Calculated properties

BaMgIn (Pnma, orthorhombic); r2SCAN meta-GGA; Ba 5d partial density of states at the Fermi level per eV per Ba atom: 0.98; In 5s partial density of states at the Fermi level per eV per In atom: 0.031; In 5p partial density of states at the Fermi level per eV per In atom: 1.68
Ca₂Pd₄Ge₃Bi (P4̄m2, tetragonal); r2SCAN meta-GGA; Ca 3d partial density of states at the Fermi level per eV per Ca atom: 0.31; Pd 4d partial density of states at the Fermi level per eV per Pd atom: 0.25; Ge 4s partial density of states at the Fermi level per eV per Ge atom: 0.050; Ge 4p partial density of states at the Fermi level per eV per Ge atom: 0.53; Bi 6s partial density of states at the Fermi level per eV per Bi atom: 0.069; Bi 6p partial density of states at the Fermi level per eV per Bi atom: 0.36
TaNb₂VN (P4/mmm, tetragonal); r2SCAN meta-GGA; Ta 5d partial density of states at the Fermi level per eV per Ta atom: 0.46; Nb 4d partial density of states at the Fermi level per eV per Nb atom: 0.37; V 3d partial density of states at the Fermi level per eV per V atom: 0.52; N 2p partial density of states at the Fermi level per eV per N atom: 0.033
Hf₂Rh₂Sn (P4/mbm, tetragonal); r2SCAN meta-GGA; Hf 5d partial density of states at the Fermi level per eV per Hf atom: 0.31; Rh 4d partial density of states at the Fermi level per eV per Rh atom: 0.19; Sn 5s partial density of states at the Fermi level per eV per Sn atom: 0.029; Sn 5p partial density of states at the Fermi level per eV per Sn atom: 0.12
La₄AgIn (P4/mmm, tetragonal); r2SCAN meta-GGA; La 5d partial density of states at the Fermi level per eV per La atom: 0.77; La 4f partial density of states at the Fermi level per eV per La atom: 0.089; Ag 4d partial density of states at the Fermi level per eV per Ag atom: 0.063; In 5s partial density of states at the Fermi level per eV per In atom: 0.023; In 5p partial density of states at the Fermi level per eV per In atom: 0.40
PaO2 (Fm-3m); r2SCAN meta-GGA; Pa 6d partial density of states at the Fermi level per eV per Pa atom: 0.20; Pa 5f partial density of states at the Fermi level per eV per Pa atom: 1.66; O 2p partial density of states at the Fermi level per eV per O atom: 0.036
Ba3TiP3 (Cmce); r2SCAN+rVV10; Ba 5d partial density of states at the Fermi level per eV per Ba atom: 0.65; Ti 3d partial density of states at the Fermi level per eV per Ti atom: 1.05; P 3p partial density of states at the Fermi level per eV per P atom: 0.073
Zr₆Pt₇Al₁₆ (Fm3̄m, cubic); r2SCAN meta-GGA; Zr 4d partial density of states at the Fermi level per eV per Zr atom: 0.71; Pt 5d partial density of states at the Fermi level per eV per Pt atom: 0.12; Al 3p partial density of states at the Fermi level per eV per Al atom: 0.20